DFT results

Q: What does LDA give for a sheet of TaS2 [R-3m] (3 layers)?
A: The electronic DOS in a window of about ±0.2 eV centered on the Fermi energy is 0.493 states/eV per atom.

Task: estimate the PBEsol+SOC result for a (0001) film of Pb (about 12 Å thick, with Ge for the outermost Pb).
Answer: electronic DOS in a window of about ±0.2 eV centered on the Fermi energy 0.482 states/eV per atom